Calculated properties

| Crystal | Symmetry | Theory | Result |
|---|---|---|---|
| Mg$_{6}$Ir$_{7}$Al$_{16}$ | Fm-3m | DFT-r2SCAN | spectral bandwidth of optical hyperbolicity 0.00 eV; chroma √(a*² + b*²) 9; L* 77; a* -3; CIELAB b* 9; minimum plasma frequency over polarization directions 2.95 eV |
| GaHfTa$_{2}$N$_{2}$ | P6$_{3}$/mmc | DFT-r2SCAN | spectral bandwidth of optical hyperbolicity 0.00 eV; chroma √(a*² + b*²) 4; L* 81; a* 2; CIELAB b* -4; minimum plasma frequency over polarization directions 3.08 eV |
| RbCdIn$_{7}$ | P4/mmm | r²SCAN+rVV10 | spectral bandwidth of optical hyperbolicity 0.00 eV; chroma √(a*² + b*²) 1; L* 90; a* 0.00; CIELAB b* 1; minimum plasma frequency over polarization directions 4.67 eV |
| Rh2InSn2 | P-3m1 | DFT-r2SCAN | spectral bandwidth of optical hyperbolicity 0.00 eV; chroma √(a*² + b*²) 3; L* 76; a* 1; CIELAB b* 2; minimum plasma frequency over polarization directions 3.59 eV |
| BaPdBi$_{2}$ | P4/nmm | r²SCAN+rVV10 | spectral bandwidth of optical hyperbolicity 0.08 eV; chroma √(a*² + b*²) 18; L* 71; a* 5; CIELAB b* 18; minimum plasma frequency over polarization directions 1.28 eV |
| Pd$_{5}$ZnSe | P4/mmm | DFT-r2SCAN | spectral bandwidth of optical hyperbolicity 0.00 eV; chroma √(a*² + b*²) 3; L* 83; a* 1; CIELAB b* 3; minimum plasma frequency over polarization directions 2.60 eV |
| CaZrPt$_{2}$As$_{2}$ | P6$_{3}$/mmc | DFT-r2SCAN | spectral bandwidth of optical hyperbolicity 0.00 eV; chroma √(a*² + b*²) 8; L* 65; a* 2; CIELAB b* -8; minimum plasma frequency over polarization directions 3.07 eV |
| CaGaGe | P-6m2 | DFT-r2SCAN | spectral bandwidth of optical hyperbolicity 0.11 eV; chroma √(a*² + b*²) 15; L* 66; a* -1; CIELAB b* -14; minimum plasma frequency over polarization directions 3.63 eV |
| Mg3Au2Sn3 | Imm2 | DFT-r2SCAN | spectral bandwidth of optical hyperbolicity 0.00 eV; chroma √(a*² + b*²) 32; L* 69; a* 32; CIELAB b* -3; minimum plasma frequency over polarization directions 5.00 eV |
| CaTl2Pb | P3121 | DFT-r2SCAN | spectral bandwidth of optical hyperbolicity 0.00 eV; chroma √(a*² + b*²) 2; L* 92; a* 0.00; CIELAB b* 2; minimum plasma frequency over polarization directions 5.13 eV |
| BaPd2Ge2 | I4/mmm | DFT-r2SCAN | spectral bandwidth of optical hyperbolicity 0.00 eV; chroma √(a*² + b*²) 19; L* 82; a* -4; CIELAB b* 19; minimum plasma frequency over polarization directions 3.86 eV |
| Na$_{3}$Au | P6$_{3}$/mcm | DFT-r2SCAN | spectral bandwidth of optical hyperbolicity 0.00 eV; chroma √(a*² + b*²) 2; L* 91; a* 0.00; CIELAB b* 2; minimum plasma frequency over polarization directions 4.45 eV |
| SrMg$_{7}$P | I4mm | DFT-r2SCAN | spectral bandwidth of optical hyperbolicity 0.11 eV; chroma √(a*² + b*²) 4; L* 88; a* -2; CIELAB b* 3; minimum plasma frequency over polarization directions 2.02 eV |
| Pd$_{5}$CdAs | P4/mmm | r²SCAN+rVV10 | spectral bandwidth of optical hyperbolicity 0.00 eV; chroma √(a*² + b*²) 6; L* 81; a* 0.00; CIELAB b* 6; minimum plasma frequency over polarization directions 3.91 eV |
| antiperovskite Sc3InC | Pm-3m | DFT-r2SCAN | spectral bandwidth of optical hyperbolicity 0.00 eV; chroma √(a*² + b*²) 9; L* 74; a* -1; CIELAB b* -9; solar-weighted absorptance of a planar surface 54 % |
| SnTaS$_{2}$ | P6$_{3}$/mmc | DFT-r2SCAN | spectral bandwidth of optical hyperbolicity 0.69 eV; chroma √(a*² + b*²) 12; L* 71; a* 7; CIELAB b* 10; minimum plasma frequency over polarization directions 2.27 eV |
| Ba$_{2}$Sb | I4/mmm | DFT-r2SCAN | spectral bandwidth of optical hyperbolicity 0.25 eV; chroma √(a*² + b*²) 3; L* 66; a* -3; CIELAB b* 0.00; minimum plasma frequency over polarization directions 0.54 eV |
| Y$_{4}$PdAg$_{3}$ | Im-3m | DFT-r2SCAN | spectral bandwidth of optical hyperbolicity 0.00 eV; chroma √(a*² + b*²) 12; L* 72; a* -2; CIELAB b* 12; minimum plasma frequency over polarization directions 5.08 eV |
| Y3GeC | Pm-3m | DFT-r2SCAN | spectral bandwidth of optical hyperbolicity 0.00 eV; chroma √(a*² + b*²) 6; L* 72; a* -1; CIELAB b* 6; minimum plasma frequency over polarization directions 3.44 eV |
| MgHgPb | I4mm | DFT-r2SCAN | spectral bandwidth of optical hyperbolicity 0.00 eV; chroma √(a*² + b*²) 2; L* 92; a* 0.00; CIELAB b* 2; minimum plasma frequency over polarization directions 5.37 eV |
| C15 YPt$_{2}$ | - | DFT-r2SCAN | spectral bandwidth of optical hyperbolicity 0.00 eV; chroma √(a*² + b*²) 5; L* 84; a* -4; CIELAB b* 1; minimum plasma frequency over polarization directions 3.73 eV |
| HfTa$_{8}$ | I4/mmm | DFT-r2SCAN | spectral bandwidth of optical hyperbolicity 0.00 eV; chroma √(a*² + b*²) 14; L* 70; a* 13; CIELAB b* 2; minimum plasma frequency over polarization directions 5.54 eV |
| BiPdTe | P2$_{1}$3 | DFT-r2SCAN | spectral bandwidth of optical hyperbolicity 0.00 eV; chroma √(a*² + b*²) 6; L* 79; a* 0.00; CIELAB b* -6; minimum plasma frequency over polarization directions 3.44 eV |
| Li$_{2}$BaPt | Pmmn | DFT-r2SCAN | spectral bandwidth of optical hyperbolicity 0.00 eV; chroma √(a*² + b*²) 21; L* 77; a* 8; CIELAB b* 20; minimum plasma frequency over polarization directions 2.06 eV |